## Ni5ZrSb (P4/mmm)
r²SCAN results
width of hyperbolic range: 0.00 eV
mean interband ε2 from 800 to 2500 nm: 46

## AlGa2Pd (Cmcm)
r²SCAN results
width of hyperbolic range: 0.00 eV
mean interband ε2 from 800 to 2500 nm: 39

## Al3ZnAu4La2 (P-4m2)
r²SCAN results
width of hyperbolic range: 0.00 eV
mean interband ε2 from 800 to 2500 nm: 36

## InNiMg (P21/m)
r²SCAN results
width of hyperbolic range: 0.00 eV
mean interband ε2 from 800 to 2500 nm: 28

## Sc4AuSnN2 (P-6m2)
r²SCAN results
width of hyperbolic range: 0.06 eV
mean interband ε2 from 800 to 2500 nm: 36

## Cu4Sr2GeSi3 (P-4m2)
r²SCAN results
width of hyperbolic range: 0.00 eV
mean interband ε2 from 800 to 2500 nm: 23

## Zn2AuCa5 (I4/mcm)
r²SCAN results
width of hyperbolic range: 0.00 eV
mean interband ε2 from 800 to 2500 nm: 37

## CaMg8Ga4 (I4/mmm)
r²SCAN results
width of hyperbolic range: 0.00 eV
mean interband ε2 from 800 to 2500 nm: 53

## Cd4SrLi8 (I4/mmm)
r²SCAN results
width of hyperbolic range: 0.00 eV
mean interband ε2 from 800 to 2500 nm: 24

## La6N2Se3S (C2/m)
r²SCAN results
width of hyperbolic range: 0.00 eV
mean interband ε2 from 800 to 2500 nm: 20

## Zr3Rh2Pd (Cmmm)
r²SCAN results
width of hyperbolic range: 0.00 eV
mean interband ε2 from 800 to 2500 nm: 30

## Ni2Mg3 (R-3)
r²SCAN results
width of hyperbolic range: 0.00 eV
mean interband ε2 from 800 to 2500 nm: 38

## GaAgBa2 (P21/m)
r²SCAN results
width of hyperbolic range: 0.00 eV
mean interband ε2 from 800 to 2500 nm: 30

## Pt4Y3Ca3 (Amm2)
r²SCAN results
width of hyperbolic range: 0.00 eV
mean interband ε2 from 800 to 2500 nm: 38

## Y6AsTe3S2 (C2/m)
r2SCAN+rVV10 results
width of hyperbolic range: 0.75 eV
mean interband ε2 from 800 to 2500 nm: 20

## In2Pt4Pd2B (I4/mmm)
r²SCAN results
width of hyperbolic range: 0.00 eV
mean interband ε2 from 800 to 2500 nm: 31

## Al11Cu9Ni4 (Cmmm)
r²SCAN results
width of hyperbolic range: 0.00 eV
mean interband ε2 from 800 to 2500 nm: 40

## Sn2InCa (P4/mmm)
r²SCAN results
width of hyperbolic range: 0.00 eV
mean interband ε2 from 800 to 2500 nm: 43

## Al8Sc3La (P3m1)
r²SCAN results
width of hyperbolic range: 0.00 eV
mean interband ε2 from 800 to 2500 nm: 41

## InPt7Ca2P3 (I-4m2)
r²SCAN results
width of hyperbolic range: 0.00 eV
mean interband ε2 from 800 to 2500 nm: 34

## D023 ZnCu3
r²SCAN results
width of hyperbolic range: 0.00 eV
mean interband ε2 from 800 to 2500 nm: 35

## Pt2Nb5Ta4 (C2/m)
r²SCAN results
width of hyperbolic range: 0.00 eV
mean interband ε2 from 800 to 2500 nm: 74

## CuZnTe2 (I-42d)
r2SCAN+rVV10 results
width of hyperbolic range: 0.00 eV
mean interband ε2 from 800 to 2500 nm: 11

## Ga4Cu3Hf2 (Cmce)
r²SCAN results
width of hyperbolic range: 0.00 eV
mean interband ε2 from 800 to 2500 nm: 44

## Al3La2Ge (R-3m)
r²SCAN results
width of hyperbolic range: 0.00 eV
mean interband ε2 from 800 to 2500 nm: 46

## ZnAu6Sb (P4/mmm)
r²SCAN results
width of hyperbolic range: 0.00 eV
mean interband ε2 from 800 to 2500 nm: 50

## Ga5Cu12Dy2 (R-3m)
r²SCAN results
width of hyperbolic range: 0.00 eV
mean interband ε2 from 800 to 2500 nm: 60

## ZnHf4C2Sb (P-6m2)
r²SCAN results
width of hyperbolic range: 0.00 eV
mean interband ε2 from 800 to 2500 nm: 41

## Ir6Sc5Y (Cmmm)
r²SCAN results
width of hyperbolic range: 0.00 eV
mean interband ε2 from 800 to 2500 nm: 56

## BePd2 (I4/mmm)
r²SCAN results
width of hyperbolic range: 0.00 eV
mean interband ε2 from 800 to 2500 nm: 21

## MgMoRh6 (P4/mmm)
r²SCAN results
width of hyperbolic range: 0.00 eV
mean interband ε2 from 800 to 2500 nm: 68

## Sr2Pt4ZnSn3 (P-4m2)
r²SCAN results
width of hyperbolic range: 0.00 eV
mean interband ε2 from 800 to 2500 nm: 37